Calculated properties

OH-terminated amorphous SiO2 (4.1 OH nm⁻²), reaction O-H* + SiI4 → O-SiI3* + HI (first ligand exchange), 1.45 nm² cell; RPBE//r2SCAN+rVV10 (remark: r2SCAN+rVV10 missed its lab check on barriers; one patch of a glass that a learned potential made); activation energy from the adsorbed state 0.89 eV; transition-state energy relative to the separated reactants 1.45 eV; reverse activation energy relative to the adsorbed products 1.14 eV; overall energy barrier including desorption (largest rise from any state to a subsequent one) 1.45 eV
Ge(001)-(2×1) with no spectator adsorbates around the reaction site, reaction PHC(CH3)3* → PC(CH3)3* + H* (decomposition of an adsorbed fragment; the group's H moves to a surface Ge atom that is three or more bonds from its site, and its P atom bonds to a surface Ge atom that is two bonds from its site) at the two atoms of one dimer (Ge-PHC(CH3)3 and Ge-H), 2.56 nm² cell; r2SCAN+rVV10 (remark: this method missed its lab check on barriers); reaction barrier 1.29 eV; backward reaction barrier 1.08 eV